Computed values

compound & system & method & remark & result \\
\hline
gaseous BMe(NC4H8) & name: methyl(pyrrolidino)boron & ωB97M-V//ωB97X-D3(BJ) & not checked against measurements & adiabatic ionization energy 5.35 eV \\
a-SiO2 on a-InGaZnO4 (model 2) & Si atom (bonded to 3 O at 1.59 Å and 1 Cl at 2.12 Å; bonded to the added Cl; 1.8 Å into the amorphous SiO2 from the interface) at an O vacancy with added Cl (charge +1; 0.4 Å into the amorphous SiO2 from the interface) in a stack & PBEsol ΔSCF on HSE06 geometries & atoms' shifts narrowly missed their lab check; one small model of the interface; includes a wider rearrangement of the stack; the frozen core made Si's shifts 12% too large in test molecules & core-level Si 2p binding-energy shift (relative to the mean line inside the amorphous SiO2 without the defect) 0.85 eV; initial-state part of the Si 2p shift (relative to the mean line inside the amorphous SiO2 without the defect) 1.19 eV; final-state (screening) part of the Si 2p shift (relative to the mean line inside the amorphous SiO2 without the defect) -0.34 eV \\
a free-standing (001) film of 6 cation layers cut from α-PbO2-type (Pbcn) TiO2 & indexed on a 4.5 × 5.5 × 4.9 Å cell, 2×1 cell, with 2 HF taken up on each face per 50 Å² cell & LDA on r²SCAN+rVV10 geometries & not checked against measurements; sensitive to the arrangement of H & magnitude of the difference between its faces' vacuum levels 0.00 eV \\
gaseous BMe2(CH2Ph) & name: (benzyl)dimethylborane & G0W0@ωB97X-D3(BJ)//ωB97X-D3(BJ) & - & binding energy of occupied level 1 (counted from the highest, with levels of like energy grouped) 8.6 eV; binding energy of occupied level 2 (counted from the highest, with levels of like energy grouped) 9.1 eV; binding energy of occupied level 3 (counted from the highest, with levels of like energy grouped) 11.1 eV; binding energy of occupied level 4 (counted from the highest, with levels of like energy grouped) 11.9 eV; binding energy of occupied level 5 (counted from the highest, with levels of like energy grouped) 12.2 eV; binding energy of occupied level 6 (counted from the highest, with levels of like energy grouped) 12.5 eV \\
formation of [MoO(C3H2O4)(OH)(H2O)2] and H2O from [MoO(OH)3(H2O)] and C3H4O4 in aqueous solution & ligand, in any protonation state: malonate & PBE0-D3(BJ)/SMD//B3LYP-D4 with 12 explicit outer waters & not checked against measurements, and ωB97M-V/SMD's mean absolute error on binding constants is 2.5 log units & log10 of the equilibrium constant at 25 °C 4.9 \\
hydroxylated monoclinic HfO2(-111) with terminal and bridging OH densities of 2.3 and 2.3 nm⁻² respectively & band of the skeletal bend at CH bonded to two C and Ru (mixed with the antisymmetric Ru-C stretch of CH bonded to two C and Ru; one mode per cell) at the reacting site after the step O-H* + Ru(EtCp)(dmpd) → O-Ru(EtCp)* + Hdmpd (dmpd = 2,4-dimethylpentadienyl), cell area 1.3 nm² & DFT (PBEsol) & such values missed their lab check in r2SCAN+rVV10; the product may have lower forms & harmonic wavenumber 571 cm-1 \\
a-InGaZnO (In:Ga:Zn = 4:1:1) & O atom (bonded to 2 In, 1 Ga and 1 Zn; 2.90 Å from the defect) at interstitial H (charge +1; as a hydroxyl; nearest metals In at 2.5 Å, In at 2.6 Å, In at 2.6 Å, In at 2.7 Å and Ga at 2.8 Å) & r2SCAN meta-GGA & not checked against measurements; a learned potential made the glass; without the cell's charged background, about 0.2 eV higher per unit of positive charge; with the core hole its sign may differ & initial-state O 1s binding-energy shift (relative to its element's mean in the defect-free film) 0.30 eV; initial-state O 1s binding-energy shift (relative to the same atom without the defect) 0.13 eV \\
amorphous Ga-Zn mixed oxide with a molar Ga-to-Zn ratio of 1:1 & Ga atom (bonded to 4 O at 1.83 to 1.88 Å) (the higher in coupling of 2 such), quenched sample no. 3, free of defects & r2SCAN meta-GGA & such values missed their lab check; a learned potential made the glass & quadrupole coupling C_Q of ⁷¹Ga 12.2 MHz; field-gradient asymmetry η 0.31 \\
surface reaction CF2O_ads → CFO_ads + F_ads on single-crystal Rh(100) & - & r²SCAN+rVV10//rev-vdW-DF2 & the same calculation in rev-vdW-DF2 missed its lab check & activation barrier from the adsorbed reactant 0.14 eV; energy of the transition state relative to the gas-phase reactant -0.97 eV \\
the reaction Ru(cymene)(tmm)* + O* → Ru(tmm)* + cyclo[C(CH(CH3)2)CH(O)CHC(CH3)CHCH]* on Ru(0001) precovered with 7.5 O per nm² & 1.59 nm² cell, cymene: p-cymene, tmm: trimethylenemethane & optB88-vdW//rev-vdW-DF2 & the same calculation in rev-vdW-DF2 missed its lab check on clean surfaces' barriers; only an estimate, as no saddle converged & activation barrier from the separately adsorbed reactants 2.52 eV \\
O vacancy near the o-HfO2(100)/a-Al2O3 interface & layer: amorphous Al2O3, distance from interface 2: 0.1 Å, bonded atoms: 2 Al + 2 Hf & HISS & one site in one model; a lower structure may be missing; the same calculation in HSE06 missed its lab check & effective correlation energy U (charge +1) -0.31 eV \\
monoclinic ZrO2 & Ta-O pair (Ta_Zr–O_i), charge 0, spin 1/2, about C1 symmetry, nucleus: O with 3 Zr at 2.04 to 2.18 Å, 2.56 Å from the atom with the most spin & HSE06 hybrid DFT & this charge is never the stable one & net p spin on the atom (in its PAW sphere) 0.024 electrons \\